| Crystal | Space group | System | Functional | Remark | Result |
|---|---|---|---|---|---|
| baddeleyite-type hafnium dioxide | - | Nb_Hf-C_O pair, charge -2, spin 1/2, on the O site with 4 Hf at a mean 2.20 Å, about C1 symmetry, nucleus: O with 3 Hf at 2.12 to 2.14 Å and 1 Nb at 2.36 Å, 2.36 Å from the atom with the most spin | r2SCAN on HSE06 geometries | - | quadrupole coupling eQVzz/h of ¹⁷O -0.60 MHz; net spin on the atom (in its Voronoi cell) 0.017 electrons |
| gaseous Si(SiH3)3 | - | name: tris(silyl)silicon | binary-encounter-Bethe (BEB) theory on Hartree-Fock orbitals with an ωB97M-V threshold | this method missed its lab check | peak total electron-impact ionization cross section 16.9 Å² |
| amorphous gallium zinc oxide with an atomic Ga:Zn ratio of 2:1 | - | Ga atom (bonded to 4 O; 2.52 Å from the defect) at an O vacancy (charge 0; the missing O was bonded to 2 Ga and 1 Zn; nearest metals Ga at 1.6 Å, Zn at 1.8 Å, Ga at 2.3 Å, Ga at 2.5 Å and Zn at 3.4 Å) | HSE06 on r2SCAN geometries | such values missed their lab check; a learned potential made the glass | quadrupole coupling C_Q of ⁷¹Ga 14.4 MHz |
| alpha-Al2O3 | R-3c | C on Al's site next to Zn on Al's site, charge -1, spin 1/2, about C1 symmetry, nucleus: Zn with 6 O at 1.92 to 2.20 Å, part of the defect, 2.84 Å from the atom with the most spin | DD-PBE0 on HSE06 geometries | - | quadrupole coupling eQVzz/h of ⁶⁷Zn 17.7 MHz; net spin on the atom (in its Voronoi cell) 0.001 electrons |
| gas-phase oxidative-addition TS for Rh(CH2CHCH2)(CO)2 + CH3OH → RhH(CH2CHCH2)(CH3O)(CO)2 | - | singlet reaction channel | ωB97X-D3(BJ) | - | magnitude of the imaginary frequency 1124 cm-1; total Hirshfeld charge on the first reactant's atoms 0.23 e |
| IrO2 (iridium dioxide) | #136 | point defect Fe_Ir | optB86b-vdW on r2SCAN geometries | - | magnetic moment of Fe 1.05 μB |
| amorphous In-Ga-Zn oxide (In:Ga:Zn = 3:2:1) | - | In atom (bonded to 5 O; to 6 O without the defect; 2.53 Å from the defect) at an O vacancy with two H 2.1 and 4.1 Å away (charge +2; as one H on metal and a hydroxyl; the missing O was bonded to 1 In and 2 Ga; the metals nearest to the vacant site are Ga at 2.4 Å, In at 2.5 Å, Ga at 2.6 Å, In at 3.2 Å and In at 3.3 Å) | DFT-r2SCAN | not checked against measurements; a learned potential made the glass; without the cell's charged background, about 0.2 eV higher per unit of positive charge; with the core hole its sign may differ | initial-state In 1s binding-energy shift (relative to its element's mean in the defect-free film) 0.14 eV; initial-state In 1s binding-energy shift (relative to the same atom without the defect) 0.23 eV |
| a shorted capacitor of wurtzite Al0.67Sc0.33N (0001) between Mo(110) electrodes | - | 8 cation planes thick, ordered alloy with zigzag chains of the rarer cation, bcc Mo strained to fit the film, abrupt single-domain model, with 1/3 N added for each outermost cation at its top interface, polarized away from the top interface | HSE06 band edges on the r2SCAN+rVV10 line-up | this method missed its lab check; an electrode reconstructed | electron barrier (interface that the polarization points away from) 1.52 eV; electron barrier (interface that the polarization points toward) 1.76 eV; hole barrier (interface that the polarization points away from) 2.72 eV; hole barrier (interface that the polarization points toward) 2.48 eV |
| monoclinic ZrO2(-111) hydroxylated to 4.5 bridged OH groups/nm² | - | C atom (bonded to 3 H and C) of intact adsorbed EtI, coverage = 0.75/nm2 | HSE06 ΔSCF on r2SCAN+rVV10 geometries | its lab check passed, but had no case like this | core-level C 1s binding energy (from the vacuum level of the adsorbate-free surface, calibrated to one measured line) 290.30 eV |
| O_ad on NiAl(100) (Al termination) | - | O coverage 1.5 atoms/nm², lowest-energy site | r2SCAN+rVV10 on rescaled rev-vdW-DF2 geometries | the same calculation in rev-vdW-DF2 missed its lab check on pure metals; the clean slab may be magnetic | adsorption energy (O taken from gaseous H2O minus H2, negative if exothermic) -1.97 eV |
| α-In2Se3-type monolayer of In2SSe2 (S-In-Se-In-Se from the bottom) | - | initialized polar with the tetrahedrally coordinated metal underneath the octahedrally coordinated one, then relaxed | DFT (LDA) | not checked against measurements; another form is lower than the polar one | valence band maximum relative to the vacuum above -6.383 eV; conduction band minimum relative to the vacuum above -5.933 eV |
| MgO (magnesia) | #225 | point defect Ag_Mg, M_tot = 1 μ_B at q = 0, M_tot = 0 μ_B at q = -1 | DD-r2SCAN | - | transition level above valence band (0/-1) 3.64 eV; transition level below conduction band (0/-1) 4.98 eV |
| amorphous indium gallium oxide with an atomic In:Ga ratio of 2:1 | - | metal with a share of the trapped electrons at an O vacancy holding one H (charge -1; with two electrons trapped on metals) | HSE06 ΔSCF on r2SCAN geometries | not checked against measurements; a learned potential made the glass; most sites may ionize in a larger cell; some sites aren't minima in HSE06; some sites include a lasting rearrangement of the glass; most sites are probably less stable than at charge +1 | scatter (1σ) of the core-level Ga 2p binding-energy shift (over 16 sites where that is Ga) 0.17 eV; scatter (1σ) of the core-level In 3d binding-energy shift (over 26 sites where that is In) 0.22 eV |
| amorphous In-Ga oxide (In:Ga = 3:1) | - | In atom (bonded to 5 O at 2.07 to 2.36 Å), defect-free, quenched sample 5 | LAK on r2SCAN geometries | such values missed their lab check, which had only other elements; a learned potential made the glass | quadrupole coupling C_Q of ¹¹⁵In 257 MHz |
| the reactant complex of the gas-phase protolysis Zr(NH2)Cl3 + NH3 → Zr(NH2)2Cl2 + HCl | - | singlet | ωB97M-V//ωB97X-D3(BJ) | not checked against measurements | enthalpy at 298 K relative to the separated reactants -88.7 kJ/mol |
| Si (elemental silicon) | #227 | interstitial F at the perfect 60° dislocation, Burgers vector 1/2⟨110⟩, line along ⟨110⟩, glide plane (111), core structure: glide set, with a 5/7 ring and its core atoms paired along the line, one defect per 15.4 Å of line | DFT-r2SCAN | this method missed its lab check | binding energy to the dislocation (positive if they attract, charge -1) 1.42 eV |
| substitutional Be on the Ti site in amorphous Ru50Ti50 | - | averaged over sites | PBEsol on r2SCAN geometries | not checked against measurements; a learned potential made the glass; only 1 site gave a value | substitution energy (against bulk Be and bulk Ti) 0.68 eV |
| bare cubic TaN(100), distorted | - | C atom (bonded to 3 H and C; one of 6 alike) of intact adsorbed W(NtBu)2(NMe2)2, coverage 0.65 per nm² | r2SCAN+rVV10 | the thin slab distorts; the surface is metastable, as it has a lower form; at best metastable, as a reacted form is lower; a bond of the surface opens | bond length C-H 1.09 Å; bond length C-C 1.54 Å; height above the adsorbate-free surface's top heavy atom 5.8 Å |
| SiO2-covered Si3N4 | - | Si atom (bonded to 3 O at 1.62 to 1.68 Å and 1 Si at 2.48 Å; 1.3 Å from the defect's centre; 3.9 Å into the amorphous SiO2 from the interface) at an O vacancy (charge 0; 5.1 Å into the amorphous SiO2 from the interface) in a stack | HSE06 ΔSCF | atoms' shifts narrowly missed their lab check; one small model of the interface; the frozen core made Si's shifts 12% too large in test molecules; includes this model's interface dipole | core-level Si 2p binding-energy shift (relative to the mean line inside the amorphous Si3N4 without the defect) 1.00 eV |
| a-InGaZnO4 (cooling rate 3 K/ps) | - | Ga atom (neighbours O at 1.85, 1.88 and 1.92 Å; H at 1.93 Å; nearest metal Ga at 2.59 Å; 1.86 Å from the defect) with the most spin in its sphere at an O vacancy holding one H (charge 0; as H on metal; the missing O was bonded to 3 Ga; nearest metals Ga at 1.7 Å, Ga at 1.9 Å, Ga at 2.2 Å, Ga at 3.0 Å and Zn at 3.4 Å) | HSE06 on r2SCAN geometries | not checked against measurements; a learned potential made the glass; this method's Ga and In couplings were 30 to 70% too small in two measured radicals; the isotropic part lacks core polarization; this form is never the stable one in HSE06 | isotropic ⁶⁹Ga hyperfine coupling 1451 MHz; principal ⁶⁹Ga hyperfine value (smallest in size) 1396 MHz; principal ⁶⁹Ga hyperfine value (middle in size) 1397 MHz; principal ⁶⁹Ga hyperfine value (largest in size) 1560 MHz |
| F-covered monoclinic ZrO2(-111), 18.0 F atoms/nm² | - | reaction ZrBr* + F* + SiBr4(g) → ZrBr2* + SiFBr3(g) at a top Zr atom (originally bonded to 6 F; already out on the surface, 6.4 Å from its lattice site), surface: rebuilt, cell area: 1.33 nm² | r2SCAN+rVV10 | not checked against measurements; the surface has many rebuilt forms, and lower ones may exist; the surface is metastable, as it has a lower form | reaction energy of the ligand's uptake -0.31 eV |
| gas-phase dissociative ionization e⁻ + Y(NH2)(OEt)2 → Y(NH2)(OEt)⁺ + OEt + 2 e⁻ | - | - | PBE0-D3(BJ)//ωB97X-D3(BJ) | not checked against measurements; a structure keeps a stray imaginary mode | thermochemical threshold energy at 0 K 9.96 eV |
| α-cristobalite SiO2(101) surface with 4.9 single silanol groups per nm² | - | band of the bend of OH bonded to Si (mixed with the Si-O stretch of OH bonded to Si; motion of the slab's own bonds; the higher in wavenumber of 2 such; one mode per cell) at the reacting site after the step O-HfCl3* + iPrOH → O-HfCl2(OiPr)* + HCl (earlier: HfCl4 binds at O-H and loses Cl as HCl), 1.6 nm² per periodic cell | DFT-PBEsol | not checked against measurements; another conformer than in r2SCAN+rVV10; the product may have lower forms; rough, from few k-points | infrared intensity (per cell, summed over both in-plane directions) 44 km/mol |
| α-germanium | - | point defect Mg_Ge, at the measured lattice, charge -1, spin 1/2, about Cs symmetry, nucleus: Mg with 4 Ge at 2.51 to 2.57 Å, part of the defect, 2.57 Å from the atom with the most spin | DFT-HSE06 | not fully relaxed; probably depends on the cell's size; sensitive to the k-mesh; the isotropic part lacks core polarization | principal ²⁵Mg hyperfine value (smallest in size) -2.73 MHz; principal ²⁵Mg hyperfine value (middle in size) 3.98 MHz; principal ²⁵Mg hyperfine value (largest in size) 4.00 MHz |
| Ru(PF3)5_ads → Ru(PF3)4_ads + PF3_ads on the Ru(0001) slab (areal density of preadsorbed PF3 = 1.9 nm⁻²) | - | slab cell with a surface area of 1.59 nm² | r2SCAN+rVV10//rev-vdW-DF2 | the same calculation in rev-vdW-DF2 missed its lab check on clean surfaces' barriers; any barrier to entering the layer is left out; the saddle is mainly another motion than the bond's breaking; further bonds break past the saddle | energy of the transition state relative to the gas-phase reactant -0.89 eV |
| amorphous indium gallium oxide with an atomic In:Ga ratio of 1:2 | - | O atom (bonded to 2 In and 1 Ga at 1.82 to 2.17 Å), no defects, quench #5 | r2SCAN with semicore states | such values missed their lab check; a learned potential made the glass | quadrupole coupling C_Q of ¹⁷O 5.46 MHz |
| β-Si3N4(0001) with 6.0 OH and 6.0 NH per nm², after adsorbing 0.7 HCl per nm² | - | 1.50 nm² cell | r2SCAN+rVV10 | the starting surface has a lower form | mean Bader charge before the modification (surface N bonded to 1 H of the added atoms) -2.01 e; mean Bader charge after the modification (surface N bonded to 1 H of the added atoms) -1.78 e; mean length of the intact back bonds to Si before the modification (surface N bonded to 1 H of the added atoms) 1.720 Å; mean length of the intact back bonds to Si after the modification (surface N bonded to 1 H of the added atoms) 1.831 Å |
| reaction hfac* → CF3CCHC(CF3)O* + O* on Al/Cu-terminated θ-CuAl2(101) | - | hfac: hexafluoroacetylacetonate | harmonic transition-state theory on RPBE//rev-vdW-DF2 | further bonds break past the saddle | log10 of the backward rate constant in s⁻¹ (300 °C, per site at unit coverages) -5.7 |
| amorphous gallium zinc oxide with an atomic Ga:Zn ratio of 5:1 | - | Ga atom (bonded to 5 O; 3.15 Å from the defect) at interstitial H (charge -1; as H on metal; nearest metals Ga at 1.6 Å, Ga at 1.7 Å, Ga at 2.8 Å, Ga at 3.0 Å and Ga at 3.1 Å) | DFT-r2SCAN | not checked against measurements; a learned potential made the glass; usually not the lowest form at this charge; without the cell's charged background, about 0.2 eV higher per unit of positive charge; with the core hole its sign may differ | initial-state Ga 1s binding-energy shift (relative to its element's mean in the defect-free film) 0.00 eV; initial-state Ga 1s binding-energy shift (relative to the same atom without the defect) -0.07 eV |
| TiN (titanium mononitride) | #225 | ordered Si-for-N substitution (1 per 8 N sites), neutral Ti8N7Si cell of symmetry Fm-3m, in tension along [100], other stresses relaxed | DFT-r2SCAN | - | transverse strain (along [010], at 15% tensile strain) -2.2 %; transverse strain (along [010], at 17.5% tensile strain) -2.5 %; transverse strain (along [010], at 20% tensile strain) -2.7 % |
| gas-phase dissociative ionization e⁻ + AlMe2(SMe) → AlMe2 + SMe⁺ (rearranged) + 2 e⁻ | - | - | ωB97M-V//ωB97X-D3(BJ) | not checked against measurements | thermochemical threshold energy at 0 K 11.86 eV |
| In-Ga-Zn oxide (amorphous, 5:1:6 metal atomic ratio) | - | O atom (bonded to 1 In, 1 Ga and 2 Zn; 3.72 Å from the defect) at an O vacancy with one H 2.7 Å away (charge -1; as H on metal; the missing O was bonded to 2 In and 2 Zn; the metals nearest to the vacant site are In at 1.7 Å, Zn at 1.9 Å, In at 2.0 Å, Zn at 2.7 Å and Ga at 3.6 Å) | DFT-r2SCAN | not checked against measurements; a learned potential made the glass; it may ionize in a larger cell; metals trap two of the electrons, and in HSE06 such forms are almost never as stable as charge +1; without the cell's charged background, about 0.2 eV higher per unit of positive charge; with the core hole its sign may differ | initial-state O 1s binding-energy shift (relative to its element's mean in the defect-free film) 0.19 eV; initial-state O 1s binding-energy shift (relative to the same atom without the defect) 0.19 eV |